When a single Ni adatom at a B step (with a triangular microfacet) of Cu(111) is calculated with r2SCAN+rVV10, the closest Cu contact distance at the base of the step is 2.34 Å, the Bader charge at the foot of the step is 0.05 e and the Hirshfeld local magnetic moment magnitude at the bottom of the step is 0.96 Bohr magnetons.